Calculated properties

crystal; space group; method; remark; ΔE_mix vs. Cm Pb4Cd3S3Se4 and Cm Pb4Cd3Te3Se4 [meV/atom]
Cd3 Pb4 S1 Se4 Te2; Cm, monoclinic; DFT (PBEsol); doubtful: the cell and its end members may not have kept one structure; 6.640